DFT results

Calculations on Mg5In (Amm2) with SevenNet-0 (machine-learned potential) yield a formation enthalpy of -0.04 eV per atom.